SnO2 (P42/mnm) with a substitutional fluorine concentration of 1.7×10²¹ cm⁻³ (3.12% of the oxygen positions), regularly spaced neutral dopants, constrained to the pristine r2SCAN cell, no SO coupling
functional: LAK on r²SCAN geometries
remark: the same calculation in HSE06 missed its lab check
calculated change in the band gap (undoped host with as many electrons in jellium): -0.004 eV
rise of the absorption edge (undoped host with as many electrons in jellium): 1.777 eV
optical effective mass (undoped host with as many electrons in jellium): 0.453 m_e
unscreened plasma energy (undoped host with as many electrons in jellium): 2.29 eV

SiC (polytype 3C, space group F-43m, dopant Ga, Si-site dopant occupancy 3.12%, concentration 1.5×10²¹ cm⁻³), regularly spaced neutral dopants, constrained to the pristine r2SCAN cell, no SO coupling
functional: LAK on r²SCAN geometries
remark: the same calculation in HSE06 missed its lab check
calculated change in the band gap (undoped host with as many holes in jellium): 0.041 eV
optical effective mass (undoped host with as many holes in jellium): 0.713 m_e
unscreened plasma energy (undoped host with as many holes in jellium): 1.71 eV

InAs (F-43m) with Si on 1.56% of the In sites (2.8×10²⁰ cm⁻³), periodic array of neutral dopants, at the undoped r2SCAN+rVV10 lattice, no spin-orbit coupling
functional: DFT-r2SCAN
remark: the same calculation in HSE06 missed its lab check
calculated change in the band gap (undoped host with as many electrons in jellium): -0.004 eV

SiC (polytype 3C, space group F-43m, dopant Te, Si-site dopant occupancy 3.7%, concentration 1.8×10²¹ cm⁻³), periodically repeated neutral impurity with -43m point symmetry, at the pure host's r2SCAN lattice constants, SOC not included
functional: LAK on r²SCAN geometries
remark: the same calculation in HSE06 missed its lab check; another form is close in energy, and other methods may prefer it
calculated change in the band gap (undoped host with as many electrons in jellium): -0.122 eV
optical effective mass (undoped host with as many electrons in jellium): 0.424 m_e
unscreened plasma energy (undoped host with as many electrons in jellium): 3.41 eV

heavily bromine-doped ZnO (P63mc, 2.78% of the oxygen replaced, 1.2×10²¹ dopant atoms/cm³), regularly spaced neutral dopants, constrained to the pristine r2SCAN cell, no SO coupling
functional: LAK on r²SCAN geometries
remark: the same calculation in HSE06 missed its lab check
calculated change in the band gap (undoped host with as many electrons in jellium): -0.009 eV
rise of the absorption edge (undoped host with as many electrons in jellium): 1.313 eV
optical effective mass (undoped host with as many electrons in jellium): 0.469 m_e
unscreened plasma energy (undoped host with as many electrons in jellium): 1.86 eV

SiC (polytype 3C, space group F-43m, dopant As, C-site dopant occupancy 6.25%, concentration 3.0×10²¹ cm⁻³), regularly spaced neutral dopants, constrained to the pristine r2SCAN cell, no SO coupling
functional: TASK on r²SCAN geometries
remark: the same calculation in HSE06 missed its lab check
calculated change in the band gap (undoped host with as many electrons in jellium): -0.087 eV
optical effective mass (undoped host with as many electrons in jellium): 0.382 m_e
unscreened plasma energy (undoped host with as many electrons in jellium): 3.30 eV

heavily zirconium-doped ZnO (P63mc, 2.78% of the zinc replaced, 1.2×10²¹ dopant atoms/cm³), regularly spaced neutral dopants, constrained to the pristine r2SCAN cell, no SO coupling
functional: TASK on r²SCAN geometries
remark: the same calculation in HSE06 missed its lab check
calculated change in the band gap (undoped host with as many electrons in jellium): -0.130 eV
rise of the absorption edge (undoped host with as many electrons in jellium): 1.732 eV
optical effective mass (undoped host with as many electrons in jellium): 0.540 m_e
unscreened plasma energy (undoped host with as many electrons in jellium): 2.45 eV

P-doped SiGe (F-43m, 6.25% of Ge sites substituted, 1.5×10²¹ cm⁻³), non-SOC calculation, ordered alloy host at its undoped r2SCAN lattice constants, periodic neutral impurity array
functional: HSE06 on r²SCAN geometries
remark: this method missed its lab check
calculated change in the band gap (undoped host with as many electrons in jellium): -0.057 eV

Se-doped InAs (F-43m, 6.25% of As sites substituted, 1.1×10²¹ cm⁻³), periodic doping, neutral charge state, lattice vectors held at pristine r2SCAN+rVV10 values, SOC off
functional: TASK on r²SCAN geometries
remark: the same calculation in HSE06 missed its lab check
calculated change in the band gap (undoped host with as many electrons in jellium): -0.037 eV

GaN (space group P63mc) with 2.08% S occupancy of the N sites (9.2×10²⁰ S atoms per cm³), regularly spaced neutral dopants, constrained to the pristine r2SCAN cell, no SO coupling
functional: LAK on r²SCAN geometries
remark: the same calculation in HSE06 missed its lab check
calculated change in the band gap (undoped host with as many electrons in jellium): -0.016 eV
rise of the absorption edge (undoped host with as many electrons in jellium): 1.277 eV
optical effective mass (undoped host with as many electrons in jellium): 0.419 m_e
unscreened plasma energy (undoped host with as many electrons in jellium): 1.74 eV

heavily lutetium-doped ZnO (P63mc, 6.25% of the zinc replaced, 2.6×10²¹ dopant atoms/cm³), regularly spaced neutral dopants, constrained to the pristine r2SCAN cell, no SO coupling
functional: TASK on r²SCAN geometries
remark: the same calculation in HSE06 missed its lab check
calculated change in the band gap (undoped host with as many electrons in jellium): -0.145 eV
rise of the absorption edge (undoped host with as many electrons in jellium): 1.833 eV
optical effective mass (undoped host with as many electrons in jellium): 0.556 m_e
unscreened plasma energy (undoped host with as many electrons in jellium): 2.56 eV

zirconium-doped R3m InGaZnO4 with a dopant concentration of 1.4×10²¹ cm⁻³ (11.1% of the gallium sites), Ga/Zn layer-ordered crystal, periodic neutral dopants, pristine r2SCAN cell, no SOC
functional: HSE06 on r²SCAN geometries
remark: this method missed its lab check
calculated change in the band gap (undoped host with as many electrons in jellium): -0.130 eV
rise of the absorption edge (undoped host with as many electrons in jellium): 1.257 eV
optical effective mass (undoped host with as many electrons in jellium): 0.443 m_e
unscreened plasma energy (undoped host with as many electrons in jellium): 2.06 eV